Calculated properties

At the PBEsol+DMFT level, K2H2FeOF5 in C2/c, #15 shows a largest long-lived d-shell local moment in the paramagnetic state of 4.795 μB and a largest instantaneous d-shell moment m_inst of 4.814 μB.
According to PBEsol+DMFT, a neutral Co vacancy (12-fold site) in MnCo2Ga4 in P4/mmm (28-atom cell) has a largest long-lived d-shell local moment in the paramagnetic state of 1.831 μB and a largest instantaneous d-shell moment m_inst of 2.545 μB.
At the PBEsol+DMFT level, ZnNiBaAs2 in I-4m2, #119 shows a largest long-lived d-shell local moment in the paramagnetic state of 0.152 μB, a largest instantaneous d-shell moment m_inst of 1.007 μB and a quasi-particle mass in units of the bare band mass of 1.350.
According to PBEsol+DMFT, Al7Co5Pt2 in P2/m, #10 has a largest long-lived d-shell local moment in the paramagnetic state of 0.390 μB, a largest instantaneous d-shell moment m_inst of 1.347 μB and a quasi-particle mass in units of the bare band mass of 1.646.
According to PBEsol+DMFT, substitutional C on the N site (C_N) (site 5 of 7) in TiZr3Hf3N7 in I4mm, #107 (14.3% C substitution) has a largest long-lived d-shell local moment in the paramagnetic state of 0.143 μB and a largest instantaneous d-shell moment m_inst of 1.424 μB.
According to PBEsol+DMFT, the (100) surface of Sn2MnTe4 in C2/m (13.5 Å film) has a largest long-lived d-shell local moment in the paramagnetic state of 3.762 μB and a largest instantaneous d-shell moment m_inst of 3.882 μB.
According to PBEsol+DMFT, NiMnY2O6 in C2/m, #12 has a largest long-lived d-shell local moment in the paramagnetic state of 2.956 μB and a largest instantaneous d-shell moment m_inst of 3.142 μB.
At the PBEsol+DMFT level, a SnGa2Mn2(0001) slab in P-3m1, #164 (9.9 Å thin film) shows a largest long-lived d-shell local moment in the paramagnetic state of 2.776 μB and a largest instantaneous d-shell moment m_inst of 3.107 μB.
At the PBEsol+DMFT level, a CrGe2(001) slab in Pnma, #62 (8.2 Å thin film) shows a largest long-lived d-shell local moment in the paramagnetic state of 3.436 μB and a largest instantaneous d-shell moment m_inst of 3.680 μB.
According to PBEsol+DMFT, CuCoFe2N in P4/mmm, #123 has a largest long-lived d-shell local moment in the paramagnetic state of 1.621 μB and a largest instantaneous d-shell moment m_inst of 2.252 μB.
According to PBEsol+DMFT, substitutional Ni on the Zn site (Ni_Zn) (site 2 of 2) in Zn3MgO4 in C2/m, #12 (16.7% Ni substitution) has a largest long-lived d-shell local moment in the paramagnetic state of 1.910 μB and a largest instantaneous d-shell moment m_inst of 1.935 μB.
According to PBEsol+DMFT, a (10-10) film of KCoCl3 (about 12 Å thick (on the ordered crystal's own axes)) has a largest long-lived d-shell local moment in the paramagnetic state of 2.850 μB and a largest instantaneous d-shell moment m_inst of 2.877 μB.